When Ru_3/m-HfO$_2$($\bar{1}$11) with 2.3 terminal OH/nm² and 2.3 bridging OH/nm² (lowest-energy structure found, unreacted with the surface) is calculated with r²SCAN+rVV10 (remark: this method missed its lab check; rests on an intact structure that is metastable against reacting with the surface), the energy per atom relative to the bulk metal is 3.16 eV and the binding energy per atom against free atoms (positive if bound) is 3.51 eV.